DFT results

tetragonal sodium bismuth tetrafluoride (NaBiF4) (space group No. 141)
functional: r²SCAN
static dielectric constant: 24.5